Simulation summary

crystal  symmetry  system  theory  remark  result
orthorhombic Nb-Mo-Al compound Nb3Mo3Al2  Pmm2, #25  uniaxial strain ε = +1.6% along [100]  r²SCAN  -  density of states within about 0.2 eV of the Fermi level 0.888 states/eV per atom; energy relative to the unstrained cell 3.222 meV/atom; uniaxial stress, positive in tension 4.115 GPa
orthorhombic ordered Sn0.5Ge0.25Si0.25  Pmm2, #25  -  LDA  doubtful  density of states within about 0.2 eV of the Fermi level 0.064 states/eV per atom